The Ir<sub>Si</sub> defect in Si (charge 0, spin 1/2, about C3v symmetry, nucleus: Ir with 4 Si at 2.31 to 2.34 Å, part of the defect and with the most spin) was studied in r2SCAN on HSE06 geometries, where its atomic spin population (Voronoi partitioning) equals 0.223 electrons.